Within r2SCAN on HSE06 geometries, P on O's site in monoclinic HfO2 [P21/c] (charge 0, spin 1/2, on the O site with 3 Hf at a mean 2.08 Å, about C1 symmetry, nucleus: P with 4 Hf at 2.42 to 2.78 Å and 3 O at 2.59 to 2.76 Å, part of the defect and with the most spin) (remark: this charge is never the stable one) is found to have a net spin on the atom (in its Voronoi cell) of 0.613 electrons. A vacancy of Si in diamond cubic Si [Fd-3m] (charge +1, spin 1/2, about D2d symmetry, nucleus: Si with 3 Si at 2.34 to 2.40 Å, with the most spin, mean of 4 alike) was studied in HSE06 (remark: the ground state is unsure; may not be the lowest state of this charge; not fully relaxed; not the lowest state that a search found), where its net spin on the atom (in its Voronoi cell) equals 0.160 electrons, its net s spin on the atom (in its PAW sphere) equals 0.013 electrons, its net p spin on the atom (in its PAW sphere) equals 0.051 electrons and its net d spin on the atom (in its PAW sphere) equals 0.001 electrons. The C(N)–Al(Si) center in β-silicon nitride [No. 176] (charge +1, spin 1/2, on the N site with 3 Si at a mean 1.73 Å, about C1 symmetry, nucleus: Si with 4 N at 1.67 to 1.96 Å, 2.86 Å from the atom with the most spin) was studied in HSE06, where its net spin on the atom (in its Voronoi cell) equals 0.018 electrons, its net s spin on the atom (in its PAW sphere) equals 0.003 electrons, its net p spin on the atom (in its PAW sphere) equals 0.010 electrons and its net d spin on the atom (in its PAW sphere) equals 0.001 electrons. The N(i)–F(C) center in 4H-silicon carbide (4H polytype, charge +1, spin 1/2, on the hexagonal site of C, about Cs symmetry, nucleus: Si with 1 N at 1.78 Å and 3 C at 1.86 to 1.87 Å, 1.78 Å from the atom with the most spin) was studied in DD-PBE0 on HSE06 geometries (remark: a lower, rearranged state exists), where its net spin on the atom (in its Voronoi cell) equals 0.003 electrons.